{"formula": "Ti-Nb-Ni-Zn compound Ti2NbNi2Zn2", "sg": "R-3m", "xc": "DFT-r2SCAN", "interband contribution to ε_2 at 3 eV": 17, "interband contribution to ε_2 at 5 eV": 9.2}
{"formula": "SrNiCuSi", "sg": "P-6m2", "xc": "DFT-r2SCAN", "interband contribution to ε_2 at 0.5 eV": 37, "interband contribution to ε_2 at 0.75 eV": 26, "interband contribution to ε_2 at 1 eV": 14, "interband contribution to ε_2 at 1.25 eV": 10, "interband contribution to ε_2 at 1.5 eV": 12, "interband contribution to ε_2 at 2 eV": 8.1}
{"formula": "Sr-Pt-Zn compound Sr2PtZn3", "sg": "Fmmm", "xc": "DFT-r2SCAN", "interband contribution to ε_2 at 0.5 eV": 87, "interband contribution to ε_2 at 0.75 eV": 33, "interband contribution to ε_2 at 1 eV": 15, "interband contribution to ε_2 at 1.25 eV": 13, "interband contribution to ε_2 at 1.5 eV": 17, "interband contribution to ε_2 at 2 eV": 8.6}
{"formula": "Er5Ni3Al3Ge4 (erbium nickel aluminum germanide)", "sg": "Pmmn", "xc": "DFT-r2SCAN", "interband contribution to ε_2 at 3 eV": 16, "interband contribution to ε_2 at 5 eV": 10}
{"formula": "Mn-Zn compound Mn4Zn5", "sg": "I4/mmm", "xc": "DFT-r2SCAN", "interband contribution to ε_2 at 3 eV": 17, "interband contribution to ε_2 at 5 eV": 9.5}
{"formula": "Pd4CuZn3", "sg": "I4/mmm", "xc": "DFT-r2SCAN", "interband contribution to ε_2 at 0.5 eV": 31, "interband contribution to ε_2 at 0.75 eV": 30, "interband contribution to ε_2 at 1 eV": 23, "interband contribution to ε_2 at 1.25 eV": 17, "interband contribution to ε_2 at 1.5 eV": 16, "interband contribution to ε_2 at 2 eV": 14}
{"formula": "La-Y-Sn compound LaYSn", "sg": "I4/mmm", "xc": "DFT-r2SCAN", "interband contribution to ε_2 at 0.5 eV": 22, "interband contribution to ε_2 at 0.75 eV": 18, "interband contribution to ε_2 at 1 eV": 16, "interband contribution to ε_2 at 1.25 eV": 19, "interband contribution to ε_2 at 1.5 eV": 21, "interband contribution to ε_2 at 2 eV": 16}
{"formula": "B2 MnNi", "xc": "DFT-r2SCAN", "interband contribution to ε_2 at 0.5 eV": 22, "interband contribution to ε_2 at 0.75 eV": 4.1, "interband contribution to ε_2 at 1 eV": 5.8, "interband contribution to ε_2 at 1.25 eV": 9.6, "interband contribution to ε_2 at 1.5 eV": 16, "interband contribution to ε_2 at 2 eV": 14}
{"formula": "Ba2BiPtO6", "sg": "Fm-3m", "xc": "DFT-r2SCAN", "interband contribution to ε_2 at 3 eV": 7.4, "interband contribution to ε_2 at 5 eV": 1.4}
{"formula": "Ru (elemental ruthenium)", "sg": "P6_3/mmc", "xc": "DFT-r2SCAN", "interband contribution to ε_2 at 0.5 eV": 157, "interband contribution to ε_2 at 0.75 eV": 70, "interband contribution to ε_2 at 1 eV": 53, "interband contribution to ε_2 at 1.25 eV": 54, "interband contribution to ε_2 at 1.5 eV": 60, "interband contribution to ε_2 at 2 eV": 46}
{"formula": "Cr2Te3 (dichromium tritelluride)", "sg": "P-31c", "xc": "DFT-r2SCAN", "interband contribution to ε_2 at 0.5 eV": 28, "interband contribution to ε_2 at 0.75 eV": 19, "interband contribution to ε_2 at 1 eV": 16, "interband contribution to ε_2 at 1.25 eV": 13, "interband contribution to ε_2 at 1.5 eV": 11, "interband contribution to ε_2 at 2 eV": 10}
{"formula": "Sc3ZrB8", "sg": "P6/mmm", "xc": "DFT-r2SCAN", "interband contribution to ε_2 at 3 eV": 13, "interband contribution to ε_2 at 5 eV": 7.7}
{"formula": "Co2NiIr", "sg": "I-4m2", "xc": "DFT-r2SCAN", "interband contribution to ε_2 at 0.5 eV": 78, "interband contribution to ε_2 at 0.75 eV": 58, "interband contribution to ε_2 at 1 eV": 51, "interband contribution to ε_2 at 1.25 eV": 38, "interband contribution to ε_2 at 1.5 eV": 37, "interband contribution to ε_2 at 2 eV": 29}
{"formula": "Sr2Pd3BiSb4 (strontium palladium bismuth antimonide)", "sg": "P-4m2", "xc": "r2SCAN+rVV10", "interband contribution to ε_2 at 0.5 eV": 53, "interband contribution to ε_2 at 0.75 eV": 29, "interband contribution to ε_2 at 1 eV": 21, "interband contribution to ε_2 at 1.25 eV": 19, "interband contribution to ε_2 at 1.5 eV": 16, "interband contribution to ε_2 at 2 eV": 17}
{"formula": "YAgTe2 (yttrium silver telluride)", "sg": "Amm2", "xc": "r2SCAN+rVV10", "interband contribution to ε_2 at 0.5 eV": 0.00, "interband contribution to ε_2 at 0.75 eV": 0.10, "interband contribution to ε_2 at 1 eV": 1.8, "interband contribution to ε_2 at 1.25 eV": 6.0, "interband contribution to ε_2 at 1.5 eV": 6.4, "interband contribution to ε_2 at 2 eV": 7.4}
{"formula": "Ba-Ca-Zn compound BaCa4Zn2", "sg": "Cmmm", "xc": "DFT-r2SCAN", "interband contribution to ε_2 at 0.5 eV": 66, "interband contribution to ε_2 at 0.75 eV": 45, "interband contribution to ε_2 at 1 eV": 32, "interband contribution to ε_2 at 1.25 eV": 24, "interband contribution to ε_2 at 1.5 eV": 14, "interband contribution to ε_2 at 2 eV": 6.4}
{"formula": "telluronevskite (Bi3TeSe2)", "sg": "P-3m1", "xc": "r2SCAN+rVV10", "interband contribution to ε_2 at 0.5 eV": 23, "interband contribution to ε_2 at 0.75 eV": 20, "interband contribution to ε_2 at 1 eV": 17, "interband contribution to ε_2 at 1.25 eV": 16, "interband contribution to ε_2 at 1.5 eV": 19, "interband contribution to ε_2 at 2 eV": 30}
{"formula": "Zr-V-Ir compound Zr2VIr3", "sg": "P6_3/mmc", "xc": "DFT-r2SCAN", "interband contribution to ε_2 at 3 eV": 23, "interband contribution to ε_2 at 5 eV": 12}
{"formula": "Pt-Al-Sn compound Pt15AlSn4", "sg": "P4/mmm", "xc": "DFT-r2SCAN", "interband contribution to ε_2 at 3 eV": 17, "interband contribution to ε_2 at 5 eV": 8.1}
{"formula": "Fe2Co4AlSi (iron cobalt aluminum silicide)", "sg": "R-3m", "xc": "DFT-r2SCAN", "interband contribution to ε_2 at 0.5 eV": 21, "interband contribution to ε_2 at 0.75 eV": 12, "interband contribution to ε_2 at 1 eV": 4.3, "interband contribution to ε_2 at 1.25 eV": 2.3, "interband contribution to ε_2 at 1.5 eV": 5.2, "interband contribution to ε_2 at 2 eV": 33}
{"formula": "CoNiSi4 (cobalt nickel silicide)", "sg": "P4/mmm", "xc": "DFT-r2SCAN", "interband contribution to ε_2 at 3 eV": 17, "interband contribution to ε_2 at 5 eV": 11}
{"formula": "HfAuB (hafnium gold boride)", "sg": "Cmcm", "xc": "DFT-r2SCAN", "interband contribution to ε_2 at 0.5 eV": 20, "interband contribution to ε_2 at 0.75 eV": 15, "interband contribution to ε_2 at 1 eV": 16, "interband contribution to ε_2 at 1.25 eV": 19, "interband contribution to ε_2 at 1.5 eV": 19, "interband contribution to ε_2 at 2 eV": 19}
{"formula": "Ti6N (titanium nitride)", "sg": "P-31m", "xc": "DFT-r2SCAN", "interband contribution to ε_2 at 3 eV": 13, "interband contribution to ε_2 at 5 eV": 6.9}
{"formula": "Sr-Au-Zn-In compound SrAu2ZnIn", "sg": "I-4m2", "xc": "DFT-r2SCAN", "interband contribution to ε_2 at 3 eV": 4.9, "interband contribution to ε_2 at 5 eV": 5.3}
{"formula": "Y3Ni2Ge7 (yttrium nickel germanide)", "sg": "Cmmm", "xc": "DFT-r2SCAN", "interband contribution to ε_2 at 0.5 eV": 72, "interband contribution to ε_2 at 0.75 eV": 45, "interband contribution to ε_2 at 1 eV": 44, "interband contribution to ε_2 at 1.25 eV": 44, "interband contribution to ε_2 at 1.5 eV": 35, "interband contribution to ε_2 at 2 eV": 23}
{"formula": "Ru-Nb-Ga compound Ru2NbGa", "sg": "P4/mmm", "xc": "DFT-r2SCAN", "interband contribution to ε_2 at 3 eV": 28, "interband contribution to ε_2 at 5 eV": 15}
{"formula": "La-Zn compound La3Zn", "sg": "P4/mmm", "xc": "DFT-r2SCAN", "interband contribution to ε_2 at 0.5 eV": 55, "interband contribution to ε_2 at 0.75 eV": 53, "interband contribution to ε_2 at 1 eV": 39, "interband contribution to ε_2 at 1.25 eV": 38, "interband contribution to ε_2 at 1.5 eV": 29, "interband contribution to ε_2 at 2 eV": 22}
{"formula": "Ba-Ag-In compound BaAg2In2", "sg": "C2/c", "xc": "DFT-r2SCAN", "interband contribution to ε_2 at 3 eV": 8.9, "interband contribution to ε_2 at 5 eV": 3.8}
{"formula": "Ba-Zn-In-Ga compound Ba2Zn4In3Ga", "sg": "P-4m2", "xc": "DFT-r2SCAN", "interband contribution to ε_2 at 3 eV": 14, "interband contribution to ε_2 at 5 eV": 4.8}
{"formula": "Sr-Ca-Zn-Sn compound SrCaZn2Sn2", "sg": "P-3m1", "xc": "DFT-r2SCAN", "interband contribution to ε_2 at 3 eV": 11, "interband contribution to ε_2 at 5 eV": 5.6}
{"formula": "La2Pt4AsP3", "sg": "P-4m2", "xc": "DFT-r2SCAN", "interband contribution to ε_2 at 0.5 eV": 35, "interband contribution to ε_2 at 0.75 eV": 41, "interband contribution to ε_2 at 1 eV": 33, "interband contribution to ε_2 at 1.25 eV": 21, "interband contribution to ε_2 at 1.5 eV": 13, "interband contribution to ε_2 at 2 eV": 13}
{"formula": "Gd3RhAl3Ge2 (gadolinium rhodium aluminum germanide)", "sg": "P-62m", "xc": "DFT-r2SCAN", "interband contribution to ε_2 at 3 eV": 18, "interband contribution to ε_2 at 5 eV": 9.9}